Calculated properties

- HfPdSe2 (P21/c): r2SCAN+rVV10 valence-band hole effective mass at an angle of 6° to the reciprocal axis c* 0.34 m0, hole mass 6° off the a-axis 0.72 m0, m_h* along b 2.2 m0
- PrPbRbBr6 (P-31c): r2SCAN+rVV10 hole effective mass in the ab plane 10 m0, c-axis hole effective mass 8.8 m0
- V2P2O7 (C2/m): r2SCAN+U valence-band hole effective mass at an angle of 22° to the reciprocal axis c* 13 m0, m_h* along b 43 m0
- C17H13N3O2S (P-1): r2SCAN+rVV10 a-axis hole mass m_h,a 3.8 m0
- UGaBr5 (C2/c): r2SCAN+U hole eff. mass (19° from bc-plane normal) 1.3 m0, m_h* along b 2.1 m0, hole band mass in a direction inclined at 19° to [001] 5.0 m0
- europium orthophosphate (P21/c): DFT-r2SCAN m_h* along b 3.6 m0, hole eff. mass (10° from bc-plane normal) 6.8 m0, hole band mass in a direction inclined at 10° to [001] 18 m0
- Ba3MgTaNbO9 (P3m1): DFT-r2SCAN hole effective mass in the ab plane 2.1 m0, c-axis hole effective mass 2.2 m0
- U2AgTl2Te6 (C2/m): r2SCAN+rVV10 [101] hole mass 3.2 m0, hole mass along an axis tilted 7° from [10−1] 4.9 m0, m_h* along b 5.1 m0